Simulation summary

Ru(0001), with a quarter layer of O in hcp hollows (2×2), surface Ru atom (bonded to H and 9 Ru; 1.2 Å below the adsorbate-free surface's top heavy atom) beside the adsorbed product of the step Hf(NMe2)4 → Hf(NMe2)3* + NMe2*, coverage 0.99 per nm² | r2SCAN on r2SCAN+rVV10 geometries (remark: the product may have lower forms) | Bader atomic charge q(Ru) in the electronic ground state: 0.00 e | Ru Bader charge (core-hole state, incl. hole charge): -0.28 e